First-principles data

## InY3S3Se3 [R3m, rhombohedral]
DFT (LDA) results
effective mass of electrons: 0.50 m_0